DFT results

MgCl2(10-14), reaction Mg* + 2 Cl* + 2 Hhfac(g) → Mg vacancy + Mg(hfac)2(g) + 2 HCl(g) at a top Mg atom (originally bonded to 5 Cl), 1.56 nm² cell | RPBE//r²SCAN+rVV10 (remark: r2SCAN+rVV10 missed its lab check on which materials etch) | overall reaction energy per removed atom 0.84 eV
bare W(110), tetrakis(ethylmethylamido)hafnium adsorbed on a full inhibitor layer of acetic acid (bound by AcOH → C2H3O2* + ½ H2; 7.4 per nm²), 1.48 nm² cell | r²SCAN+rVV10 | minimum molecule–inhibitor H–H distance 2.24 Å | h(Hf) of the precursor above the uppermost heavy atom of the unperturbed layer 4.6 Å | Bader charge of the adsorbate 0.01 e
zincite (zinc oxide), manganese dopant on a zinc site (MnZn), charge +2, spin 3/2, about Cs symmetry, nucleus: Mn with 4 O at 1.77 to 1.82 Å, part of the defect and with the most spin | DD-PBE0 on HSE06 geometries | net spin within the atom's Voronoi cell 2.842 electrons
Σ65 (740)[001] symmetric tilt grain boundary in diamond-cubic Si | DFT-PBEsol (remark: not checked against measurements) | work of separation, W_sep 2.52 J/m²
amorphous In-Ga-Zn-O (In:Ga:Zn = 4:2:3), Zn atom (bonded to 5 O; 3.73 Å from the defect) at interstitial H (charge +1; as a hydroxyl; nearest metals Zn at 2.3 Å, In at 2.6 Å, In at 2.6 Å, Zn at 2.6 Å and In at 3.0 Å) | HSE06 on r²SCAN geometries (remark: such values missed their lab check; a learned potential made the glass; the structure isn't a minimum in HSE06; includes a lasting rearrangement of the glass) | C_Q(⁶⁷Zn) -14.5 MHz
interstitial hydrogen near the GeO2/Ge(001) heterointerface, 4.2 Å into the Ge from interface 1, bonded to 2 Ge at charge +1, bonded to 1 Ge at charge -1 | HISS (remark: one site in one model; a metastable level in HSE06; its rebonding leaves an atom further out short of a bond; the same calculation in HSE06 missed its lab check) | energy of the 0/-1 charge transition level above the valence-band maximum of germanium 0.56 eV
interstitial Co solute atom in organically modified silicate glass (SiCOH) with two methyl groups to every three Si, charge 0, mean over cells | DD-PBE0 on r²SCAN geometries (remark: not checked against measurements; the glass is a bond-switching model; charge or spin leaves the guest in some cells; an electronic state is unsure; a lower path may be missing; a saddle is unconfirmed) | diffusion barrier for 10 Å of travel starting at the global-minimum site 2.72 eV
freestanding HfO2 membrane with (001) faces and 6 cation layers, derived from the antipolar orthorhombic Pbca polymorph, indexed on a 10.0 × 5.2 × 5.0 Å cell, at -3% biaxial strain, bare | r²SCAN on r²SCAN+rVV10 geometries (remark: not checked against measurements) | specific surface energy (mean of both faces, relative to the equally strained crystal) 1.97 J/m² | energy relative to the unstrained bulk monoclinic (P21/c) phase 660.1 meV per cation | energy of the equally strained parent crystal relative to the unstrained bulk monoclinic (P21/c) phase 158.0 meV per cation | absolute vacuum-level difference between the two surfaces 0.00 eV
hexagonal hafnium (Hf) (#194), Bi replacing Hf at the I_2 fault, (0001) plane, | DFT (r2SCAN) | nearest-neighbour distance of Bi at the site closest to the fault plane 3.178 Å | Bi nearest-neighbour distance far from the fault plane 3.164 Å | defect relaxation volume away from the fault, in the bulk-like region 1.3 Å3
rutile TiO2 (P42/mnm), interstitial H next to interstitial H, charge 0, spin 1, about C1 symmetry, nucleus: Ti with 6 O at 1.99 to 2.04 Å, 5.46 Å from the atom with the most spin | DD-PBE0 on HSE06 geometries | net spin within the atom's Voronoi cell 0.583 electrons
amorphous InGaZnO4 of low density (5.24 g/cm³), O atom (bonded to 2 Ga and 1 Zn at 1.84 to 1.99 Å), defect-free, quenched sample 2 | r²SCAN with semicore states (remark: such values missed their lab check; a learned potential made the glass) | C_Q (e²qQ/h) of ¹⁷O 5.53 MHz
elementary step IrH(PF3)3* → IrH(PF3)2* + PF3* on IrAl(110) with mixed Al/Ir termination | optB88-vdW//rev-vdW-DF2 (remark: the same calculation in rev-vdW-DF2 missed its lab check; the barrier may be too low, as DFT didn't follow the whole path) | forward activation barrier from the adsorbed reactant 0.72 eV
hcp Ru (10-10) facet carrying one Cl adatom per cell, cut with its top layer 0.78 Å above the next, 92 Å² surface cell | LAK + Boltzmann transport (remark: the same calculation in r2SCAN missed its lab check) | 1 - p (0 for a specular surface) 0.637 | Δρ·d per surface, thick-film limit, averaged over current directions 4.31 μΩ cm nm | dρ/d(1/t) per surface in the thick-film limit, J ∥ [1-210] 5.31 μΩ cm nm | dρ/d(1/t) per surface in the thick-film limit, J ∥ [0001] 3.30 μΩ cm nm | diffuse scattering cross section per defect 16.7 Å² | defect contribution to resistivity times film thickness, relative to the clean surface and normalized to 1 defect/nm² 1.13 μΩ cm nm
4H-silicon carbide, complex of a carbon self-interstitial and a carbon self-interstitial (C_i–C_i), 4H polytype, charge +1, spin 1/2, about Cs symmetry, nucleus: C with 1 C at 1.43 Å and 3 Si at 1.83 to 1.86 Å, 2.38 Å from the atom with the most spin | DD-PBE0 on HSE06 geometries | carbon-13 contact hyperfine coupling 8.04 MHz | dipolar part of the ¹³C hyperfine interaction, (A∥ − A_iso)/2 9.75 MHz | net spin within the atom's Voronoi cell 0.080 electrons
antiperovskite La3AlN (#221), r2SCAN structure | hybrid DFT (HSE06) (remark: without dispersion, so weakly bound layers or chains may lie too far apart) | specific Sharvin conductance, (001) plane 0.290 ×10¹⁵ S/m² | specific Sharvin conductance, (110) plane 0.301 ×10¹⁵ S/m² | specific Sharvin conductance, (111) plane 0.309 ×10¹⁵ S/m²
Pca2₁ ZrO2 with Mg on 3.12% and Mo on 3.12% of the cation sites, stress-free, one quasi-random Zr30MgMoO64 cell | r²SCAN+rVV10 (remark: not checked against measurements) | theoretical band-gap energy (counting any defect levels) 2.10 eV
reaction Ir(acac)(CO)2(g) + 12 N2O(g) → Ir(s) + 7 CO2(g) + 3/2 H2(g) + 12 N2(g) + 2 H2O(g), acac: acetylacetonate | ωB97M(2) with measured sublimation enthalpies (remark: the same calculation in ωB97M-V missed its lab check) | reaction enthalpy at 298 K -36.20 eV
dehydrated amorphous SiO2 with strained, exposed Si sites and 1.4 free OH/nm², C atom (bonded to 2 H and 2 C; C-C 1.52 Å) of intact adsorbed BuPO3H2, coverage 0.69 per nm² | PBEsol ΔSCF on r²SCAN+rVV10 geometries (remark: its lab check passed, but had no case like this; one small patch, and a learned potential made the glass; the surface is metastable, as it has a lower form; at best metastable, as a reacted form is lower) | C 1s XPS binding energy referred to the vacuum level of the surface before adsorption and calibrated to a single measured peak 291.18 eV
gaseous Be(OH)⁻, anion of: hydroxoberyllium | ωB97M-V//ωB97X-D3(BJ) | ground-state multiplicity 1
transformation of HF plus Si(SiH3)3(SiH2OH) into SiH2F(OH) plus SiH(SiH3)3 under aqueous conditions, undissociated molecules at 1 mol/L in pure water, no explicit solvent | PBE0-D3(BJ)/SMD//B3LYP-D4 (remark: checked against only a few measurements; the continuum hydrates HF too weakly) | ΔG of reaction (25 °C) -115.4 kJ/mol
Al2O3 (amorphous, 7.2 surface OH per nm²), Cl atom (no bond to the surface; accepting 2 H bonds from O) of reacted Si(nPr)Cl3 (split into C3H7Cl2Si (on O) and Cl (with no bond to the surface)), coverage 0.90 per nm² | r²SCAN on r²SCAN+rVV10 geometries (remark: one small patch, and a learned potential made the glass; the surface is metastable, as it has a lower form; other products may be lower) | atoms-in-molecules (AIM) charge on Cl in the ground state -0.73 e | Bader charge of Cl with the core hole (hole charge included) 0.06 e | screening electrons gained by the adsorbate with the core hole (Bader count, which overstates charge transfer) 0.16
O-site vacancy near the SiO2 (nitrided)/SiC (4H, polar faces) interface, 1.5 Å into the amorphous SiO2 from interface 2, the C face, (000-1), of 4H-SiC against nitrided SiO2, at a site bonded to 2 Si | DFT (r2SCAN) (remark: one site in one model; a metastable level in HSE06; the same calculation in HSE06 missed its lab check) | position of the +2/+1 charge transition level relative to the valence-band maximum of 4H-SiC 0.25 eV | position of the +1/0 charge transition level relative to the valence-band maximum of 4H-SiC 0.18 eV
the aqueous half-reaction [VO2Cl(OH)]⁻ + H2O + e⁻ ⇌ [VOCl(OH)3]²⁻ | ωB97M-V/SMD//B3LYP-D4 with 12 explicit outer waters (remark: the method's mean absolute error on like measurements is 0.19 V) | standard reduction potential on the SHE scale 0.28 V
a-Si3N4 with an areal density of 4.3 per nm² for NH2 and 4.3 per nm² for NH, reaction Mo(CO)6 → MoC6O6(NH2)* (in which the surface's Si-N bond parts, with what it took from the surface in brackets) at a full inhibitor layer of butyltrihydroxysilane (bound by Si(nBu)(OH)3 + NH2* → SiC4H11O3* + NH3; 3.4 per nm²), less one molecule per cell,, 1.16 nm² cell, gas at 10 Pa | transition-state theory on optB88-vdW//r²SCAN+rVV10 (remark: not checked against measurements; its edge-sharing tetrahedra may be unusually reactive; one patch of a glass that a learned potential made; the product can fall back, so it assumes a further step that takes 1 s; the reference layer relaxed to a lower form; the slab has a lower form; with estimated vibrations) | log10 of the site-normalised net rate (s⁻¹) at 150 °C, parallel reactions not considered -16.0 | log10 of the site-normalised net rate (s⁻¹) at 250 °C, parallel reactions not considered -15.3 | log10 of the site-normalised net rate (s⁻¹) at 350 °C, parallel reactions not considered -15.0